Calculated properties

formula  space group  method  formation energy per atom [eV/atom]
ZrCrB$_2$  Amm2, #38  r²SCAN  -0.52
Ce(CO3)2  I-42d  r²SCAN  -2.15
Sr$_2$Au$_2$Al  C2/c, #15  r²SCAN  -0.69
CsK$_2$Br$_3$  P$\bar{3}$m1, #164  r2SCAN+rVV10  -1.98
BiNpBr$_6$  C2/m, #12  r2SCAN+rVV10  -1.31
Lu$_2$CoGe$_2$  C2/m, #12  r²SCAN  -0.73
La$_5$Pt$_3$  P6$_3$/mcm, #193  r²SCAN  -0.97
Cd$_2$PdNpO$_6$  C2/m, #12  r²SCAN  -1.83